Crystal & Space group & Theory & Remark & Result & experiment \\
\hline
K2CrP2S7 & C2/m, no. 12 & HSE06 & - & computed direct band gap 2.52 eV & - \\
C9H10N4O2S & P-1 & HSE06 & - & computed direct band gap 2.12 eV; computed band gap with SOC 2.10 eV & - \\
monoclinic Pb3(PO4)2 & C2/c, no. 15 & HSE06 & - & computed direct band gap 5.00 eV; computed band gap with SOC 4.41 eV; computed direct gap Eg,dir with spin-orbit coupling included 4.58 eV & - \\
LiYb2Fe2N3 & C2/c & HSE06 & - & computed direct band gap 0.81 eV & - \\
Ag2SnGeTe4 & Fmm2 & HSE06 & - & computed direct band gap 0.61 eV; computed band gap with SOC 0.25 eV; computed direct gap Eg,dir with spin-orbit coupling included 0.51 eV & - \\
Tl4SnTe3 & I4/mcm & HSE06 & - & computed direct band gap 0.22 eV; computed band gap with SOC 0.06 eV; computed direct gap Eg,dir with spin-orbit coupling included 0.06 eV & - \\
C15H17FN2O2 & P-1, no. 2 & HSE06 & - & computed direct band gap 4.09 eV; computed band gap with SOC 4.05 eV & - \\
CeScO2Se & P4mm, no. 99 & HSE06 & - & computed direct band gap 3.23 eV & - \\
AlVO4-type AlPO4 & - & HSE06 & - & computed direct band gap 7.86 eV; computed band gap with SOC 7.70 eV & AlPO4 (phase not stated): optical gap 8.1 eV \\
ReSi2O3(PO4)3 & P-1, no. 2 & HSE06 & - & computed direct band gap 3.77 eV; computed band gap with SOC 3.67 eV; computed direct gap Eg,dir with spin-orbit coupling included 3.69 eV & - \\
C3H3MnNaO6 & P213, no. 198 & HSE06 & - & computed direct band gap 5.03 eV & - \\
C15H14Cl2 & P-1, no. 2 & HSE06 & - & computed direct band gap 4.47 eV; computed band gap with SOC 4.47 eV & - \\
Bi2MgS4 & Fd-3m, no. 227 & HSE06 & - & computed direct band gap 2.87 eV; computed band gap with SOC 1.78 eV; computed direct gap Eg,dir with spin-orbit coupling included 2.30 eV & - \\
CsTl2MoCl6 & P21/c, no. 14 & r2SCAN+U+rVV10 & - & computed direct band gap 3.11 eV; computed band gap with SOC 2.97 eV & - \\
Na3Cr4F12 & R-3, no. 148 & HSE06 & - & computed direct band gap 2.63 eV & - \\
NaCaBeF5 & C2/c & HSE06 & - & computed direct band gap 8.88 eV; computed band gap with SOC 8.88 eV & - \\
NaAlSn2F8 & P-1, no. 2 & HSE06 & - & computed direct band gap 5.38 eV; computed band gap with SOC 5.35 eV; computed direct gap Eg,dir with spin-orbit coupling included 5.36 eV & - \\
K3TmSi2O7 & P63/mcm, no. 193 & HSE06 & 4f levels left out & computed direct band gap 5.40 eV & - \\
Cd3Zn2TeSe4 & Imm2, no. 44 & GW (G0W0 from r2SCAN) & - & computed direct band gap 1.55 eV; quasiparticle renormalization factor Z at the VBM 0.77; spectral weight of the quasiparticle peak at the CBM 0.80; computed band gap with SOC 1.49 eV; computed direct gap Eg,dir with spin-orbit coupling included 1.49 eV & - \\
Na3Mg2MoO6 & C2/m & r2SCAN+U & - & computed direct band gap 1.55 eV & - \\
RbPaO3 & Pm-3m & r²SCAN & - & computed direct band gap 3.58 eV; computed band gap with SOC 2.70 eV & - \\
Cd5O4(OH)2 & P-3m1 & HSE06 & - & computed direct band gap 1.38 eV; computed band gap with SOC 1.36 eV & - \\
Na6Si2Se7 & C2/c, no. 15 & HSE06 & - & computed direct band gap 3.35 eV; computed band gap with SOC 3.30 eV & - \\
BaCaCr2O8 & P-3m1, no. 164 & HSE06 & - & computed direct band gap 4.19 eV; computed band gap with SOC 4.19 eV & - \\